{"formula": "Ba4Zn3Si5", "sg": "P-6m2", "xc": "r²SCAN", "shear modulus [GPa]": 30.6, "Young's modulus [GPa]": 75.5, "Poisson ratio": 0.23, "density [g/cm³]": 4.62, "hydrostatic bulk modulus [GPa]": 47.2, "universal anisotropy index": 0.05}
{"formula": "Zr₄O", "sg": "Pm-3m, #221", "xc": "r²SCAN", "shear modulus [GPa]": 67.4, "Young's modulus [GPa]": 173, "Poisson ratio": 0.28, "density [g/cm³]": 6.72, "hydrostatic bulk modulus [GPa]": 131, "universal anisotropy index": 0.37}